Calculated properties

dissociation of adsorbed Ru(C6H6) into Ru* and C6H6* on Ru(10-11); harmonic transition-state theory on r2SCAN+rVV10//rev-vdW-DF2 (remark: the same calculation in rev-vdW-DF2 missed its lab check on barriers; an earlier saddle may be higher); log10 kf(200 °C) in s⁻¹ 10.2; log10 kf(300 °C) in s⁻¹ 10.7; log10 kf(400 °C) in s⁻¹ 11.1; 300 °C reverse rate constant per site at unit coverages, log10(k/s⁻¹) 7.4
atomic O adsorbed on a-HfO2 with 6.7 OH nm⁻², areal density of adsorbates: 0.84 nm⁻²; RPA+rSE@PBEsol//r2SCAN+rVV10 (remark: not checked against measurements; one small patch, and a learned potential made the glass; a bond of the surface opens); adsorption energy, defined as E(adsorbate/surface) − E(surface) − E(free adsorbate) -2.49 eV
amorphous InGaZnO4 (cooled at 3 K/ps), O atom (bonded to 2 In, 1 Ga and 1 Zn; to 2 In and 1 Ga without the defect; 3.98 Å from the defect) at an O vacancy (charge +2; the missing O was bonded to 1 In, 1 Ga and 2 Zn; nearest metals Zn at 2.1 Å, Zn at 2.2 Å, Ga at 2.2 Å, In at 2.3 Å and Ga at 2.9 Å); r2SCAN (remark: not checked against measurements; a learned potential made the glass; without the cell's charged background, about 0.2 eV higher per unit of positive charge; with the core hole its sign may differ); initial-state O 1s core-level shift (CLS) from the mean O binding energy in the defect-free film 0.17 eV; O 1s binding energy shift without final-state effects, relative to the same atom in the absence of the defect 0.32 eV
diamond cubic Si (No. 227), point defect Nb_Si, total magnetic moment 0 μB for q = +1 and 1 μB for q = 0; r2SCAN (remark: other motions may carry the capture; one vibration describes it poorly; such barriers missed their lab check, and real ones can be far lower); Eb (Marcus), electron capture, q = +1 0.06 eV
gas-phase reaction CH3C(O)NCH2 → CH2CO + CH2NH; rev-vdW-DF2//PBE0-D3(BJ) (remark: not checked against measurements); reaction enthalpy at 298 K 115.6 kJ/mol
the gas-phase dissociation ZrCpF3 → ZrF3 + Cp; PBE0-D3(BJ)//ωB97X-D3(BJ) (remark: not checked against measurements); 0 K bond dissociation energy 4.09 eV
the reaction cyclo[CH2CHCHCHCHCH]* → C6H6* + H* on Ir(111); optB88-vdW//rev-vdW-DF2 (remark: not checked against measurements); reaction energy E_rxn, non-interacting separate adsorbates -0.41 eV
the aqueous equilibrium [VO2(H2O)4]⁺ + C2H5NO2 ⇌ [VO(C2H5NO2)(OH)2(H2O)2]⁺ + H2O, ligand, in any protonation state: glycinate; PBE0-D3(BJ)/SMD//B3LYP-D4 with no outer waters (remark: not checked against measurements, and ωB97M-V/SMD's mean absolute error on binding constants is 8.1 log units); logarithmic equilibrium constant log K at 25 °C 6.0
NiO* → Ni* + O* on Ni(111); RPBE//rev-vdW-DF2 (remark: this method puts whole depositions too far uphill); reaction energy E_rxn, non-interacting separate adsorbates -0.22 eV
clean AlN(0001)-(2×2) with Al adatoms, reaction GaH(g) → GaH* (adsorption of a growth species), in-plane supercell area 1.00 nm²; ωB97M-V//r2SCAN+rVV10 (remark: not checked against measurements; includes a rearrangement of the surface); adsorption energy Ead (more negative means stronger binding) -2.81 eV
reactant complex of the gas-phase ligand exchange SiH(N(CH3)2)3 + AlH3 → SiH2(N(CH3)2)2 + AlH2(N(CH3)2), S = 0; ωB97X-D3(BJ); separation of the aluminum and nitrogen atoms between which the reaction forms a bond 2.03 Å; Mayer bond order (MBO) of the Al–N bond created during the reaction 0.52
process e⁻ + RuH2(CO)3 → RuH2(CO)2⁻ + CO (DEA, gas phase); ωB97M-V//ωB97X-D3(BJ) (remark: not checked against measurements); thermochemical onset at 0 K 0.07 eV
dissociative attachment of a free electron to NiI(NH2) (gas phase, products Ni(NH2)⁻ and I); CCSD(T)//ωB97X-D3(BJ) (remark: not checked against measurements; a ground state's spin is unsure; an electronic state is unsure); thermochemical onset at 0 K 2.25 eV
HF adsorbed on bare GaSb(110), coverage 0.63 per nm², intact; r2SCAN+rVV10; shortest bond length between an F atom of the adsorbate and an Ga atom of the surface 2.44 Å; largest F-H bond length change upon adsorption 0.029 Å
Al0.83Sc0.17N:In (16.7 cat%), layered hexagonal structure with the layers fixed flat, zero stress, one Al32Sc8In8N48 special quasirandom structure (SQS); r2SCAN (remark: not checked against measurements); energy relative to the wurtzite-type (B4) structure 227.4 meV per formula unit
anatase (TiO2)_8 containing 1 substitutional Hf at Ti positions, single-domain P-42m phase at 0 K, (101) thin film with 0% in-plane biaxial strain, axes as in undistorted anatase, strain held fixed; r2SCAN+rVV10 with PBEsol's Born charges and ε∞ (remark: this method missed its lab check); average total (electronic + ionic) dielectric constant 55.8; static relative permittivity along the film normal 65.0; zero-frequency relative permittivity along a 71.2; εb(0) 71.2; static k value in the c direction 25.1
nitrogen incorporated in place of oxygen in an amorphous oxide of In, Ga and Zn in the atomic ratio 5:1:3, oxygen position formerly bound to one gallium (1.88 Å) and three indium atoms (2.16, 2.18, 2.23 Å); HSE06 (relaxed in HSE06) (remark: a learned potential made the glass; not checked against measurements, and a related check on crystals missed; one site in one model); (+1/0) thermodynamic transition level below the conduction band edge 0.44 eV; (0/-1) thermodynamic transition level below the conduction band edge 0.53 eV; (+1/-1) thermodynamic transition level above the valence band edge 1.60 eV; (+1/0) thermodynamic transition level above the valence band edge 1.64 eV; (0/-1) thermodynamic transition level above the valence band edge 1.55 eV
an adlayer of AlCl on Al/Co-terminated CoAl(110), 0.91 nm² cell; rev-vdW-DF2 (remark: not checked against measurements; lies above a mixture of thinner and denser layers in rev-vdW-DF2); mean adsorption energy per adsorbate at 2.2 per nm² (negative values mean binding) -3.01 eV; mean adsorption energy per adsorbate at 3.3 per nm² (negative values mean binding) -3.03 eV; mean adsorption energy per adsorbate at 4.4 per nm² (negative values mean binding) -3.06 eV; mean adsorption energy per adsorbate at 5.5 per nm² (negative values mean binding) -3.08 eV
pair of neutral H and Si atoms in vacuum, lowest-energy electronic solution found, head-on encounter, energy as ECM; scalar-relativistic PBE0 (remark: not checked against measurements); r_min(E = 1 eV) 1.037 Å; r_min(E = 3 eV) 0.968 Å; r_min(E = 10 eV) 0.823 Å; r_min(E = 30 eV) 0.630 Å; r_min(E = 100 eV) 0.3839 Å; r_min(E = 300 eV) 0.2197 Å
Si-Ge bond oxidation in SiGe (modeled as a SiF3-GeH3 cluster) by peracetic acid (PAA) in aqueous solution, 3 extra explicit H2O, [etchant] = 1 M, multistep oxidation pathway; ωB97M-V/SMD//B3LYP-D4 (remark: this method missed its lab check); reactant complex (RC) electronic energy relative to infinitely separated reactants -28.9 kJ/mol; ΔE_elec of TS1 (Si–O formation, H transfer) vs. separated reactants -17.2 kJ/mol; electronic energy of INT (adduct) relative to infinitely separated reactants -34.0 kJ/mol; electronic energy of the second transition state relative to the separated reactants (Ge-O forms, Si-Ge breaks, O-O breaks and H transfer) -5.4 kJ/mol; electronic energy of the product complex relative to the isolated reactants -523.4 kJ/mol
the gas-phase dissociative ionization e⁻ + PCl2(SH) → PCl(SH)⁺ + Cl + 2 e⁻; PBE0-D3(BJ)//ωB97X-D3(BJ) (remark: not checked against measurements); thermochemical onset at 0 K 11.22 eV
B2 PdCu (Pm-3m); PBEsol + Boltzmann transport with electron-phonon scattering (remark: the same calculation in r2SCAN missed its lab check on Hall coefficients for a constant mean free path; the functionals disagree on the Hall coefficient's sign); ordinary RH (295 K, B → 0) 0.132 ×10⁻¹⁰ m³/C; μ_Hall (T = 295 K, e-ph scattering only) 3.0 cm² V⁻¹ s⁻¹
gaseous AlMe3(OH2), name: aquatrimethylaluminium; binary-encounter-Bethe (BEB) theory on Hartree-Fock orbitals with an ωB97M-V threshold (remark: not checked against measurements); electron-impact ionization rate constant (Maxwellian EEDF, Te = 2 eV) 4.2e-16 m³/s; electron-impact ionization rate constant (Maxwellian EEDF, Te = 3 eV) 3.3e-15 m³/s; electron-impact ionization rate constant (Maxwellian EEDF, Te = 5 eV) 2.1e-14 m³/s; electron-impact ionization rate constant (Maxwellian EEDF, Te = 10 eV) 1.1e-13 m³/s
an isolated pair of neutral N and Si atoms, lowest electronic state found, relative to the separate atoms; scalar-relativistic Hartree-Fock (remark: not checked against measurements; the basis may hold a barely bound electron too tightly); E_int at R = 0.15 Å 3894.2 eV